low-density a-InGaZnO₄ (ρ = 5.53 g/cm³), Ga atom (bonded to 4 O; 3.96 Å from the defect) at an O vacancy (charge +2; the missing O was bonded to 2 In, 1 Ga and 1 Zn; nearest metals Zn at 2.2 Å, In at 2.5 Å, In at 2.6 Å, Ga at 3.0 Å and Ga at 3.3 Å) / LAK on r2SCAN geometries (remark: such values missed their lab check; a learned potential made the glass; includes a lasting rearrangement of the glass) / ⁷¹Ga quadrupolar coupling constant C_Q -17.6 MHz